rhombohedral hafnium gallium carbide (Hf₅Ga₂C₃) (R3̄m, no. 166), no spin
functional: DFT-r2SCAN
ΔE_f: -0.91 eV/atom

Cu2ZnSiTe2Se2 (C2), Mn on Si's site
functional: r2SCAN, against HSE06's band edges
depth of the defect's deepest level from the nearer band edge: 0.58 eV

AgCr3O8 (C2/m), start: r²SCAN
functional: DFT (r2SCAN)
r2SCAN mean-field band gap underlying one-shot GW: 1.22 eV

Ga2SiTe (I-42d)
functional: G₀W₀@r2SCAN (with r2SCAN's spin-orbit coupling added)
theoretical min. direct gap (G0W0, incl. SOC): 1.54 eV
theoretical G₀W₀+SOC gap difference E_g(direct) − E_g(fundamental): 0.12 eV